cubic Laves phase YbAl2, neutral O at an interstitial site, 24-atom cell, Yb-rich by HSE06 (remark: doubtful: it includes the strain energy of another functional's geometry) → formation energy -3.44 eV
scheelite-type BaWO4 (I4_1/a), Ge substituting for W, 1 in 4 by PBEsol → calculated widest gap near the Fermi level 4.100 eV, calculated gap between filled and empty levels 0.096 eV
TiPd5Sb (P4/mmm), neutral antisite Pd on the Sb sublattice, 28-atom cell by PBEsol → density of states within about 0.4 eV of the Fermi level 0.288 states/eV per atom
Sc4BiSe3 (Pmmm), neutral H interstitial, 32-atom cell by r²SCAN → largest shift of a host atom 0.292 Å
FeSb2Se4 (P-1), P substituting for Se (site 2 of 4), 1 in 16 by HSE06 (remark: not the ground state) → net spin moment of the cell 7.123 μB, largest spin moment on one atom 3.366 μB
Ti2Sn (P6_3/mmc), W substituting for Ti (11-fold site), 1 in 24 by SCAN+rVV10 → density of states within about 0.4 eV of the Fermi level 0.875 states/eV per atom
Rh3Cu7(110) surface (C2/m), 7.0 Å film by BEEF-vdW (remark: doubtful: it includes the strain energy of another functional's geometry) → surface energy 1.71 J/m2
Ba2IrPdIn4 (Amm2) by rev-vdW-DF2 → density of states within about 0.2 eV of the Fermi level 0.474 states/eV per atom
Mn4Ir7Ge6 (Im-3m) by r²SCAN (remark: not the ground state) → lattice constant a 8.038 Å
CdHg3S2TeSe (Amm2) by PBEsol → shear modulus (Hill average) 13.97 GPa, Young's modulus (Hill average) 38.49 GPa, highest zone-centre vibration of the computed cell 261.0 cm⁻¹, energy of mixing from CdHg3S2Te2 and CdHg3S2Se2 in the Amm2 structure 9.876 meV/atom, Poisson's ratio (Hill average) 0.377, longitudinal speed of sound in a polycrystal 3.134 km/s
corundum-type Ti2O3 (R-3c), Sc substituting for Ti, 1 in 16 by BEEF-vdW → substitution energy -1.35 eV
HfSi2 (C2/c), Sb substituting for Si (next to 4 Hf and 4 Si), 1 in 20 by HSE06 → substitution energy 1.05 eV
W2MoCrN4 (P-6m2), neutral N vacancy (next to 3 Cr and 3 W), 32-atom cell, from the pure elements by PET-MAD-S 1.6 (machine-learned potential) → formation energy 1.32 eV
Ti2RhN (R-3m) by r²SCAN → lattice constant a 2.939 Å, lattice constant c 19.73 Å, density 7.177 g/cm³, mean distance to the nearest neighbour 2.231 Å, shortest distance between two atoms 2.077 Å
SrMnNiAs2 (I-4m2), (100) surface, 8.0 Å film by r²SCAN (remark: doubtful) → work function 3.73 eV
Sc2ZrCoCu2Al3 (Amm2), neutral Zr vacancy, 36-atom cell, from the pure elements by HSE06 (remark: doubtful: it includes the strain energy of another functional's geometry) → formation energy 3.49 eV